Calculated properties

| Compound | Space group | Functional | Calculated band gap [eV] |
|---|---|---|---|
| Be3SeS2 | Pmn2_1 | HSE06 | 3.11 |